Computed values

Calculations on Ag2ScBO4 (I-4, tetragonal) with HSE06+BSE yield a ground-state direct-exciton binding energy of 0.440 eV and an E_opt (first bright exciton) of 2.414 eV.

With HSE06+BSE, we obtain for Cs2WO4 (I-42m, tetragonal) a ground-state direct-exciton binding energy of 2.652 eV, an E_opt (first bright exciton) of 3.243 eV and a n(589 nm) with excitonic effects of 1.573.

Calculations on PbSiO4 (I-4) with HSE06+BSE yield a ground-state direct-exciton binding energy of 1.572 eV and an E_opt (first bright exciton) of 2.471 eV.

With HSE06+BSE, we obtain for MgNiO2 (Pmmm, orthorhombic) (-3% uniaxial strain parallel to [001]) a ground-state direct-exciton binding energy of 3.474 eV.

Calculations on Ba2AlNbO6 (Fm-3m) (+2.4% uniaxial strain along [111]) with HSE06+BSE yield a ground-state direct-exciton binding energy of 0.756 eV and a n(589 nm) with excitonic effects of 2.261.

With HSE06+BSE, we obtain for Sr2CdCl6 (P-31m) (at 1.5 GPa) a ground-state direct-exciton binding energy of 0.902 eV, an E_opt (first bright exciton) of 4.391 eV and a n(589 nm) with excitonic effects of 1.852.

Calculations on SbOF (Pna21, orthorhombic) with G0W0+BSE yield a ground-state direct-exciton binding energy of 0.840 eV, an E_opt (first bright exciton) of 4.692 eV and a n(589 nm) with excitonic effects of 2.029.

With HSE06+BSE, we obtain for Sr2CuO2Cl (R-3m, rhombohedral) a ground-state direct-exciton binding energy of 1.613 eV and an E_opt (first bright exciton) of 2.828 eV.

Calculations on KLi2F3 (Immm, orthorhombic) ((010)-plane biaxial strain: +1.6%) with G0W0+BSE yield a ground-state direct-exciton binding energy of 1.759 eV, an E_opt (first bright exciton) of 9.963 eV and a n(589 nm) with excitonic effects of 1.409.

Calculations on tetragonal CHN (P = 6 GPa) with HSE06+BSE yield a ground-state direct-exciton binding energy of 2.268 eV, an E_opt (first bright exciton) of 6.250 eV and a n(589 nm) with excitonic effects of 1.821.

With HSE06+BSE, we obtain for Si2CN4 (Aea2, orthorhombic) a ground-state direct-exciton binding energy of 1.831 eV and a n(589 nm) with excitonic effects of 1.901.

Calculations on MgSnF6 (P312, trigonal) with G0W0+BSE yield a ground-state direct-exciton binding energy of 2.428 eV, an E_opt (first bright exciton) of 7.122 eV and a n(589 nm) with excitonic effects of 1.456.